Computed values

## Nb4O5 [No. 137], Sb replacing Nb (Sb_Nb), substitution level 1/16
GGA-PBEsol results
energy of substitution: 3.90 eV

## Ge7SSe3Te3 [No. 8], Bi replacing Ge (Bi_Ge) (site 2 of 7), substitution level 1/28
SG4 results
remark: doubtful: it includes the strain energy of another functional's geometry
energy of substitution: 0.59 eV

## ZrPdIn5 [No. 123], Pt replacing Pd (Pt_Pd), substitution level 1/4
PET-OMat-S (machine-learned potential) results
energy of substitution: -0.05 eV

## TlTaF6 [No. 225], Zr replacing Ta (Zr_Ta), substitution level 1/4
GGA-PBEsol results
energy of substitution: 1.25 eV